Computed values

[PBEsol] NbNi2TiZn2 in P-3m1, uniaxial strain ε = +2% along [1-100] (remark: without LO-TO splitting): highest Γ-point phonon frequency = 319 cm⁻¹
[PBEsol+SOC] AcCuO6Te in P312, under +2.4% shear between [11-20] and [0001]: magnetization M = 0.22 μB per atom
[DD-RSH-CAM] Br2LiRb in Immm, pressurized to 1.5 GPa: calculated lowest direct bandgap = 7.394 eV
[r2SCAN] Cd2HgS2Se in Imm2: highest Γ-point phonon frequency of the simulation cell = 277.8 cm⁻¹
[r2SCAN] Al2PAs in Pmn21 (remark: without LO-TO splitting): highest Γ-point phonon frequency = 433 cm⁻¹
[r²SCAN+D3(BJ)] In2Mg2S2Se3 in P-3m1: ΔE_f = -1.13 eV per atom
[HSE06] Li2MgO2Se2Sr2 in I4/mmm: calculated lowest direct bandgap = 4.082 eV
[GW (G0W0@PBE)] KNa2Sb in Fm-3m, (001) biaxial strain, ε = +0.8%: calculated lowest direct bandgap = 1.523 eV; vs experimental value: KNa2Sb (cubic, AlCu2Mn type, Fm-3m): band gap = 1.0 eV (p-type)
[PBEsol] GaAl3N4 in Cm: bulk modulus K = 199 GPa
[HSE06] Ag2AlLi in Fm-3m: mean density of states in a window of roughly ±0.2 eV centred on E_F = 0.242 states/eV per atom, ⟨v_F⟩ = 13.72 10⁵ m/s
[mBJ] BeGeHgSe4 in I-4: hole eff. mass (directional harmonic avg.) = 0.383 mₑ
[BEEF-vdW] Mg3ZnSeTe3 in Pm: effective mass of electrons = 0.16 mₑ
[r2SCAN] GeLuZr in P4/nmm: ρ_calc = 8.473 g/cm3, mean NN distance = 2.942 Å, unit-cell edge length a = 4.145 Å, unit-cell edge length c = 7.730 Å, avg. NN distance at the Lu site (5 neighbors) = 2.982 Å
[mBEEF] HfAuCu4 in F-43m, +2% biaxial strain in the (001) plane, other dimensions held: mean density of states in a window of roughly ±0.2 eV centred on E_F = 0.489 states/eV per atom
[r2SCAN] ClF2Rb in R-3m: mean electronic dielectric constant ε_∞ = 2.009, zero-frequency electronic refractive index (directional average) = 1.417, birefringence (n_e − n_o) = 0.236
[PBEsol] AgIn2 in Fm-3m: ΔE_f = -0.03 eV per atom